First-principles data

r2SCAN+rVV10 run on polar orthorhombic (Pca21) Hf0.5Zr0.5O2 with Lu on 12.5% of the cation sites and Ta on 12.5% of the cation sites, stress-free, one quasi-random Hf12Zr12Lu4Ta4O64 cell, uniform polarization reversal through the tetragonal structure finished: anion switching displacement relative to the cations (mean) = 0.572 Å, path-averaged Z* per anion = -1.96 e
r2SCAN ΔSCF run on amorphous Al2O3 between Mo(110) electrodes with 6.2 more O per nm², O atom (bonded to 1 Nb at 2.04 Å and 3 Mo at 2.09 to 2.16 Å; bonded to the added Nb; 1.3 Å outside the electrode's outer plane) at Nb on Al's site (2.1 Å into the amorphous Al2O3 from the electrode's outer plane) in a stack (remark: atoms' shifts narrowly missed their lab check; one small model of the interface; the stack has a lower, rebuilt form; the oxide's binding energies are probably too high) finished: binding energy of the oxygen 1s core level from the Fermi energy, calibrated using one experimental line = 531.04 eV
HSE06 on r2SCAN+rVV10 geometries run on polar Pca2₁ Hf0.5Zr0.5O2 containing Gd on 6.25% of cation sites together with compensating O-site vacancies on 1.56% of O sites, (111) film at -3% biaxial strain, one quasi-random Hf15Zr15Gd2O63 cell, uniform polarization reversal with oxygen crossing the cation planes, through Pbcm (remark: 4f levels left out) finished: calculated energy gap (at the transition state) = 4.92 eV
HSE06 + one-dimensional multiphonon theory run on beta-Si3N4 (space group P63/m), pair made of Ge on the Si site and a N vacancy (GeSi–VN), on the N site with 3 Si neighbours at a mean 1.74 Å, net spin 0 μB at charge +1 and 1 μB at charge 0, in a metastable form at charge 0 (remark: other routes probably dominate; depends on where the coupling is taken; such values missed their lab check badly, and real capture can be far faster) finished: direct non-radiative multiphonon capture cross-section for electrons at 300 K, defect initially in charge state +1 = 9.2e-20 cm², direct non-radiative multiphonon capture cross-section for electrons at 150 K, defect initially in charge state +1 = 6e-20 cm², direct non-radiative multiphonon capture cross-section for electrons at 450 K, defect initially in charge state +1 = 2.1e-19 cm², Cn (300 K, direct multiphonon capture, defect charge q = +1 before capture) = 1.3e-12 cm³/s, activation energy of the electron capture cross-section near 300 K, charge state +1 = 0.04 eV
PBE0-D3(BJ) on r2SCAN+rVV10 geometries run on amorphous AlN, one He atom, at one cell's lowest site, centred 2.29 Å from the nearest atom of the undisturbed glass, closest contact He to Al 2.34 Å (remark: not checked against measurements; a learned potential made the glass) finished: ΔE_sol (free gas → dissolved state, negative if exothermic) = 0.50 eV
HISS run on N_O defect in a-In-Ga-Zn-O with a cation ratio of In:Ga:Zn = 4:2:3, at an O site originally bonded to Ga at 1.83 Å, Zn at 2.03 Å, In at 2.18 Å (remark: a learned potential made the glass; not checked against measurements, and a related check on crystals missed; a single hole may be bound too weakly; one site in one model) finished: (+/0) CTL below the CBM = 1.15 eV, (0/−) CTL below the CBM = 0.37 eV, (+/0) CTL above the VBM = 1.89 eV, (0/−) CTL above the VBM = 2.67 eV
CCSD(T)//ωB97X-D3(BJ) run on the gas-phase dissociative electron attachment e⁻ + InCl2Br → InCl2⁻ + Br (remark: not checked against measurements) finished: reaction threshold energy from thermochemistry at 0 K = -0.17 eV
HSE06 ΔSCF on r2SCAN+rVV10 geometries run on pristine surface of amorphous InGaZnO4, surface O atom (bonded to Ga and In, and to Ga of the adsorbate; 0.3 Å below the adsorbate-free surface's top heavy atom) beside intact adsorbed GaCl3, coverage 0.86 per nm² (remark: its lab check passed, but had no case like this; one small patch, and a learned potential made the glass; partly dissociated, with a bond stretched by over 18%) finished: O 1s XPS peak position on a binding-energy scale zeroed at the adsorbate-free surface's vacuum level and calibrated with one measured line = 536.39 eV, ΔEB(O 1s) relative to the substrate line = 0.35 eV